When K3GaO3 (C2/m) is calculated with an optimally tuned hybrid (PBE-based), the tuned short-range exact-exchange mixing parameter is 28.2 % and the spread of the Wannier function used for tuning is 1.74 Å².

When SrWN₃ (#1) is calculated with an optimally tuned hybrid (PBE-based), the tuned short-range exact-exchange mixing parameter is 11.3 % and the spread of the Wannier function used for tuning is 2.22 Å².

We ran an optimally tuned hybrid (PBE-based) on Cu2Ga2Te3S (C2) and found that its tuned short-range exact-exchange mixing parameter is 28.9 % and its spread of the Wannier function used for tuning is 3.24 Å².

We ran an optimally tuned hybrid (PBE-based) on stannite Cu₂ZnGeS₄ (#121) and found that its tuned short-range exact-exchange mixing parameter is 25.4 % and its spread of the Wannier function used for tuning is 0.76 Å².